We ran r2SCAN+U+rVV10 on NaAgCoBr$_{4}$ (I$\bar{4}$) and found that its magnetic ordering temperature in the mean-field approximation is 1.4 K, its Weiss temperature θ$_{W}$ is 1.4 K and its magnon energy bandwidth is 0.95 meV. We ran r2SCAN on In$_{3}$CrS$_{6}$ (R3) and found that its magnetic ordering temperature in the mean-field approximation is 16 K and its Weiss temperature θ$_{W}$ is -4.8 K. When Sr$_{6}$MnO$_{8}$ (Fm$\bar{3}$m) is calculated with r2SCAN+U, the magnetic ordering temperature in the mean-field approximation is 1.1 K, the Weiss temperature θ$_{W}$ is -3.2 K, the magnon energy bandwidth is 0.36 meV and the max. magnon speed is 0.27 km/s. In experiments on Ba2MnSe3 (Pnma), the Curie-Weiss temperature is -150 K (from data above 300 K, magnetic susceptibility). We ran r2SCAN on Ba$_{2}$MnSe$_{3}$ (Cmcm) and found that its magnetic ordering temperature in the mean-field approximation is 139 K, its Weiss temperature θ$_{W}$ is -167 K, its magnon energy bandwidth is 16 meV, its max. magnon speed is 10 km/s and its slowest magnon speed is 0.83 km/s. When Cs$_{2}$CdMnCl$_{6}$ (Fm$\bar{3}$m) is calculated with r2SCAN+U+rVV10, the magnetic ordering temperature in the mean-field approximation is 15 K, the Weiss temperature θ$_{W}$ is -45 K, the magnon energy bandwidth is 3.1 meV and the max. magnon speed is 2.4 km/s. We ran r2SCAN+U on K$_{2}$MoF$_{5}$ (C2/c) and found that its magnetic ordering temperature in the mean-field approximation is 9.9 K, its Weiss temperature θ$_{W}$ is -9.2 K, its magnon energy bandwidth is 1.8 meV and its max. magnon speed is 1.1 km/s. We ran r2SCAN+U on Fr2CrF5 (P4/mmm) and found that its magnetic ordering temperature in the mean-field approximation is 35 K, its Weiss temperature θ$_{W}$ is -35 K, its magnon energy bandwidth is 5.9 meV and its max. magnon speed is 3.6 km/s. We ran r2SCAN on Mg$_{14}$ZnNiO$_{16}$ (Pmmm) and found that its magnetic ordering temperature in the mean-field approximation is 248 K, its Weiss temperature θ$_{W}$ is -231 K, its magnon energy bandwidth is 69 meV, its max. magnon speed is 44 km/s and its slowest magnon speed is 1.6 km/s. When C22H12MnO8 (P-1) is calculated with r2SCAN+rVV10, the magnetic ordering temperature in the mean-field approximation is 27 K, the Weiss temperature θ$_{W}$ is -27 K, the magnon energy bandwidth is 2.8 meV and the max. magnon speed is 1.9 km/s. We ran r2SCAN on Ba$_{2}$MnTiS$_{6}$ (R$\bar{3}$m) and found that its magnetic ordering temperature in the mean-field approximation is 36 K and its Weiss temperature θ$_{W}$ is -6.3 K. We ran r2SCAN on BiGaTi2S6 (P21/m) and found that its magnetic ordering temperature in the mean-field approximation is 590 K, its Weiss temperature θ$_{W}$ is 351 K and its magnon energy bandwidth is 754 meV. We ran r2SCAN on Sr$_{2}$MnZrSe$_{5}$ (Cmc2$_{1}$) and found that its magnetic ordering temperature in the mean-field approximation is 164 K, its Weiss temperature θ$_{W}$ is -166 K, its magnon energy bandwidth is 18 meV and its max. magnon speed is 11 km/s.